Computed values

compound & space group & case & method & remark & result \\
\hline
4H-SiC & - & substitutional beryllium impurity at the carbon site (BeC), 4H, C k site, +4 charge state, off-center Be, resembling a vacancy–interstitial pair, free-carrier scattering neglected, defect concentration 1×10²⁰ cm⁻³ & PBEsol (partly with r2SCAN force constants) + T-matrix and Boltzmann transport & the same calculation in r2SCAN missed its lab check on dopants that give free carriers; the defect's scattering is probably a little low; from a small supercell, whose images affect the defect strongly & mean phonon-defect scattering rate (2 THz) 0.35 ns⁻¹; mean phonon-defect scattering rate (3 THz) 2.7 ns⁻¹; mean phonon-defect scattering rate (4 THz) 61 ns⁻¹; mean phonon-defect scattering rate (6 THz) 200 ns⁻¹; mean phonon-defect scattering rate (8 THz) 120 ns⁻¹; mean phonon-defect scattering rate (12 THz) 160 ns⁻¹ \\
C & Fd-3m & interstitial Na, charge +1, no free-carrier scattering, 1e20 defects/cm³ & HSE06 (partly with r2SCAN force constants) + T-matrix and Boltzmann transport & the same calculation in r2SCAN missed its lab check on dopants that give free carriers; from a small supercell, whose images affect the defect strongly & mean phonon-defect scattering rate (4 THz) 0.93 ns⁻¹; mean phonon-defect scattering rate (6 THz) 6.2 ns⁻¹; mean phonon-defect scattering rate (8 THz) 31 ns⁻¹; mean phonon-defect scattering rate (12 THz) 370 ns⁻¹; mean phonon-defect scattering rate (16 THz) 160 ns⁻¹; mean phonon-defect scattering rate (24 THz) 230 ns⁻¹ \\